Computed values

When PbSi₅Ge₃C₃ [Cm, No. 8] is calculated with rSCAN (remark: doubtful: it includes the strain energy of another functional's geometry), the formation energy is 0.37 eV per atom.

When Li2S3 [Cmc21] is calculated with MACE-MPA-0 (machine-learned potential), the formation energy is -0.70 eV per atom.